Crystal, Case, Functional, Remark, Result
bare Ru(0001), "reaction Ru(EtCp)2 → C14H17Ru* + H* (by C-H scission; Ru(EtCp)2 = bis(ethylcyclopentadienyl)ruthenium) at a full inhibitor layer of (tert-butyl)(dimethylamino)dimethylsilane (bound by SiMe2(tBu)(NMe2) → SiC8H20N* + ½ H2; 1.9 per nm²), 1.57 nm² cell", rev-vdW-DF2//r²SCAN+rVV10, "not checked against measurements; the inhibitors move aside, over an unknown barrier", ΔE_rxn (separated reactants → adsorbed products) 0.80 eV
amorphous HfO2 surface with an OH density of 6.7 nm⁻², "reaction HfCl4 → HfCl3* + Cl* at a full inhibitor layer of pivalic acid (bound by tBuCOOH + OH* → C5H9O2* + H2O; 3.3 per nm²), cell footprint 1.19 nm²", rev-vdW-DF2//r²SCAN+rVV10, "not checked against measurements; a product has no bond to the surface, and might desorb; a surface atom is drawn up, over an unknown barrier; one patch of a glass that a learned potential made", ΔE_rxn (separated reactants → adsorbed products) -0.08 eV
"amorphous MoO3 slab with a surface OH density of 4.1 per nm², modeling the native oxide on molybdenum", "reaction O-H* + MoO2Cl2 → O-MoO2Cl* + HCl at a full inhibitor layer of acetic acid (bound by AcOH + OH* → C2H3O2* + H2O; 4.1 per nm²), less one molecule per cell,, cell footprint 1.46 nm²", rev-vdW-DF2//r²SCAN+rVV10, not checked against measurements; a structure isn't fully relaxed; one patch of a glass that a learned potential made; the reference layer relaxed to a lower form, "ΔE, separated reactants → separated products -0.01 eV"
"hydroxylated monoclinic ZrO2(-111), with 4.5 bridging OH per nm², carrying the product of O-H* + MoO2Br2 → O-MoO2Br* + HBr", "reaction MoO2Br* + H2 → (MoO2Br·H2)* (with its H-H bond parted), 1.33 nm² cell", r²SCAN+rVV10, not checked against measurements; a structure isn't fully relaxed, ΔE_rxn (separated reactants → adsorbed products) 0.12 eV
(101) surface of α-cristobalite SiO2 with an areal chlorine density of 4.9 nm⁻², "reaction RuCp2 → Ru(C5H5)* + C5H5* (opening one of the surface's Si-O bonds; RuCp2 = bis(cyclopentadienyl)ruthenium), cell footprint 1.63 nm²", HSE06-D3(BJ)//r²SCAN+rVV10, not checked against measurements; other bonds change too, ΔE_rxn (separated reactants → adsorbed products) 5.23 eV
wurtzite-type CoO(0001) surface with a bridging OH coverage of 5.7 nm⁻² (model of the native oxide of Co), "reaction C4H9S* + H2 → BuSH + H* at a full inhibitor layer of butanethiol (bound by BuSH + OH* → C4H9S* + H2O; 5.7 per nm²), cell footprint 1.40 nm²", optB88-vdW//r²SCAN+rVV10, r2SCAN+rVV10 missed its lab check on layers' densities and losses; the reference surface relaxed to a lower form; the surface rearranged as it relaxed; this method nearly closes the oxide's gap, "ΔE, separated reactants → separated products 1.81 eV"
"TiN (100), bare", "reaction [C2H3O2]* + Ru(cymene)(chd) → [C2H3O2]Ru(cymene)* + chd (Ru(cymene)(chd) = (1,3-cyclohexadiene)(p-cymene)ruthenium) at a full inhibitor layer of acetic acid (bound by AcOH → C2H3O2* + ½ H2; 5.6 per nm²), less one molecule per cell,, cell footprint 1.78 nm²", rev-vdW-DF2//r²SCAN+rVV10, not checked against measurements; a spectator ligand has slipped on or left its metal, "ΔE, separated reactants → separated products 2.60 eV"
clean Pt(111), "reaction C4H7O* + H2O → butanal + OH* at a full inhibitor layer of butanal (bound by butanal → C4H7O* + ½ H2; 5.4 per nm²), cell footprint 1.67 nm²", RPBE//r²SCAN+rVV10, r2SCAN+rVV10 missed its lab check on layers' densities and losses; other bonds change too, "ΔE, separated reactants → separated products 0.77 eV; desorption energy of the gaseous by-product -1.04 eV"
"β-Si3N4(0001) with 6.0 OH and 6.0 NH per nm², carrying the product of O-H* + Ru(PhEt)(Et-chd) → O-Ru(PhEt)(Et-chd·H)*", "reaction Ru(PhEt)(Et-chd·H)* + H2 → Ru(Et-chd·H)(H2)* + PhEt (with further changes of bonds), cell footprint 1.50 nm²", rev-vdW-DF2//r²SCAN+rVV10, not checked against measurements; other bonds change too; the slab has a lower form, "ΔE, separated reactants → separated products -0.13 eV"
clean Mo(110), "reaction MoO2Cl2 → MoO2Cl* + Cl* at a full inhibitor layer of hexanethiol (bound by HexSH → C6H13S* + ½ H2; 5.9 per nm²), less one molecule per cell,, cell footprint 1.54 nm²", optB88-vdW//r²SCAN+rVV10, "not checked against measurements; the inhibitors move aside, over an unknown barrier; the reference layer relaxed to a lower form", ΔE_rxn (separated reactants → adsorbed products) -2.91 eV
H/Si(110) (1 H on each first-layer Si), "reaction Si-H* + GeCl4 → Si-Cl* + GeHCl3, cell footprint 1.25 nm²", rev-vdW-DF2//r²SCAN+rVV10, not checked against measurements, "ΔE_rxn (separated reactants → adsorbed products) -0.72 eV; ΔE, separated reactants → separated products -0.41 eV; desorption energy of the gaseous by-product 0.31 eV"
clean W(110), "reaction SiH2(NEt2)2 → SiH(NEt2)2* + H* (SiH2(NEt2)2 = bis(diethylamino)silane) at a full inhibitor layer of aniline (bound by aniline → C6H6N* + ½ H2; 2.7 per nm²), less one molecule per cell,, cell footprint 1.48 nm²", optB88-vdW//r²SCAN+rVV10, not checked against measurements, ΔE_rxn (separated reactants → adsorbed products) -2.12 eV
"Cu(100), with half a layer of Cl in fourfold hollows (c(2×2))", "reaction MoO2Cl2 → MoO2Cl2 (which only trades Cl with the surface, and is left with no bond to it), 1.01 nm² cell", optB88-vdW//r²SCAN+rVV10, "not checked against measurements; a product has no bond to the surface, and might desorb", ΔE_rxn (separated reactants → adsorbed products) -0.48 eV
"NiAl (110), bare", "reaction HfCp(NMe2)3 → Hf(NMe2)3* + C5H5* (HfCp(NMe2)3 = (cyclopentadienyl)tris(dimethylamido)hafnium), cell footprint 0.92 nm²", optB88-vdW//r²SCAN+rVV10, not checked against measurements, reaction energy to the adsorbed products relative to the separated reactants (annealed surface) -1.05 eV
"amorphous WO3 with an OH density of 4.1 nm⁻², as a model of native W oxide", "reaction O-[C5H13O2Si]* + HfCl4 → O-HfCl3* + [C5H13O2Si]Cl at a full inhibitor layer of trimethoxy(propyl)silane (bound by Si(nPr)(OMe)3 + H* → SiC5H13O2* + CH4O; 2.0 per nm²), less one molecule per cell,, cell footprint 1.46 nm²", rev-vdW-DF2//r²SCAN+rVV10, not checked against measurements; one patch of a glass that a learned potential made, "ΔE, separated reactants → separated products 0.21 eV"
hydrogen-passivated Si0.5Ge0.5(100)-(2×1) surface with a single H on every dimer atom, "reaction Si-H* + MoCl5 → Si-Cl* + MoHCl4, cell footprint 1.22 nm²", optB88-vdW//r²SCAN+rVV10, not checked against measurements; one random arrangement of the alloy, "ΔE_rxn (separated reactants → adsorbed products) -0.81 eV; ΔE, separated reactants → separated products -0.15 eV; desorption energy of the gaseous by-product 0.66 eV"
bare Co(0001), "reaction CoCp(CO)2 → Co(C5H5)(CO)* + CO* (CoCp(CO)2 = dicarbonyl(cyclopentadienyl)cobalt), 0.84 nm² cell", r²SCAN+rVV10, not checked against measurements, ΔE_rxn (separated reactants → adsorbed products) -3.14 eV
H-terminated 4H-SiC(0001) (one H per surface Si atom), "reaction Ru(tmm)(CO)3 → Ru(tmm)(CO)2* + CO (Ru(tmm)(CO)3 = tricarbonyl(trimethylenemethane)ruthenium), cell footprint 0.98 nm²", r²SCAN+rVV10, not checked against measurements; on the hexagonally stacked one of this polytype's two terraces, "ΔE_rxn (separated reactants → adsorbed products) 1.06 eV; ΔE, separated reactants → separated products 1.19 eV; desorption energy of the gaseous by-product 0.13 eV"
"disordered RuO2 layer on Ru(0001), with 3.8 OH per nm² (a model of ruthenium's native oxide)", "reaction O-H* + Ru(tmm)(CO)3 → O-Ru(CO)3(tmm·H)* (Ru(tmm)(CO)3 = tricarbonyl(trimethylenemethane)ruthenium) at a full inhibitor layer of pyridine (bound by pyridine → pyridine*; 1.9 per nm²), less one molecule per cell,, 1.57 nm² cell", optB88-vdW//r²SCAN+rVV10, not checked against measurements; its electronic state is in doubt; one patch of a glass that a learned potential made; other bonds change too, ΔE_rxn (separated reactants → adsorbed products) -1.30 eV
hexagonal-phase La2O3(0001) hydroxylated to 10.0 OH groups/nm², "reaction Ru(tmm)(CO)3 → RuC7H6O3* (in which the surface's O-H bond parts; Ru(tmm)(CO)3 = tricarbonyl(trimethylenemethane)ruthenium) at a full inhibitor layer of aniline (bound by aniline + OH* → C6H6N* + H2O; 3.3 per nm²), cell footprint 1.20 nm²", rev-vdW-DF2//r²SCAN+rVV10, "not checked against measurements; includes a rearrangement of the surface; other bonds change too; the inhibitors move aside, over an unknown barrier; the slab has a lower form; the surface has many forms, and lower ones may exist", ΔE_rxn (separated reactants → adsorbed products) -0.41 eV